{"compound": "Si (elemental silicon)", "system": "H in an interstitial position paired with substitutional Ge, charge 0, spin 1/2, about C3v symmetry, nucleus: Si with 4 Si at 2.35 to 2.36 Å, 5.75 Å from the atom with the most spin, mean of 3 alike", "method": "DD-PBE0 on HSE06 geometries", "remark": "this charge is never the stable one; probably depends on the cell's size; the isotropic part lacks core polarization", "isotropic part of the ²⁹Si hyperfine tensor [MHz]": -10.0, "A_dip(²⁹Si) (A∥ = A_iso + 2A_dip) [MHz]": -0.24}